Simulation summary

## ordered Y3Sc0.5In0.5N4 [#10]
PET-MAD-S 1.6 (machine-learned potential) results
E_form: -1.76 eV atom⁻¹

## In3P2Sb [P3m1]
r²SCAN+D3(BJ) results
E_form: -0.25 eV atom⁻¹

## MoSn2 [I4/mmm]
GGA-PBEsol results
E_form: 0.04 eV atom⁻¹

## ScInCu2O4 [#12]
GGA-PBEsol results
E_form: -1.78 eV atom⁻¹

## Be3Cd3SSe5 [#156]
PBE+D3 results
E_form: -0.61 eV atom⁻¹

## Al6GaAs5Sb2 [#160]
PET-MAD-S 1.6 (machine-learned potential) results
E_form: -0.46 eV atom⁻¹

## CsOs2O6 [Fd-3m]
WC results
remark: doubtful: it includes the strain energy of another functional's geometry
E_form: -1.33 eV atom⁻¹

## MoSnCu6S8 [#6]
GGA-PBEsol results
E_form: -0.38 eV atom⁻¹

## cubic CaCsCl3
PET-OMat-S (machine-learned potential) results
E_form: -2.46 eV atom⁻¹

## ZrSrO3 [#99]
SevenNet-0 (machine-learned potential) results
E_form: -3.23 eV atom⁻¹
observed: ZrSrO3 (Pnma): formation enthalpy = -422.6 kcal/mol (298 K)

## Sr2HfTiO6 [P4/mcc]
GGA-PBE results
E_form: -3.27 eV atom⁻¹

## Al2InP3 [#156]
DFT-LDA results
E_form: -0.45 eV atom⁻¹